First-principles data

Compound & Space group & Theory & Stiffness coefficient c$_{11}$ [GPa] & Stiffness coefficient c$_{12}$ [GPa] & Stiffness coefficient c$_{44}$ [GPa] \\
\hline
AlBaCu & P2$_{1}$3 & DFT-r2SCAN & 65.8 & 30.7 & 20.8 \\